According to HSE06, Sc4P3N (Pm-3m) (remark: doubtful: the cell and its end members may not have kept one structure) has a ScN–ScP mixing energy (Fm-3m endmembers as reference) of 295.9 meV/atom.